Simulation summary

When F2 K1 N1 O1 (Pnma, no. 62) is calculated with r²SCAN (remark: without LO-TO splitting), the highest optical phonon frequency at Γ is 2060 cm⁻¹.

We ran r²SCAN on F1 Ho1 Se1 (Pnma, no. 62) and found that its lattice vibrational free energy at 50 K is 33 meV atom⁻¹, its lattice vibrational free energy at 100 K is 29 meV atom⁻¹, its lattice vibrational free energy at 200 K is 9 meV atom⁻¹, its lattice vibrational free energy at 298 K is -21 meV atom⁻¹, its lattice vibrational free energy at 600 K is -156 meV atom⁻¹ and its lattice vibrational free energy at 1000 K is -393 meV atom⁻¹.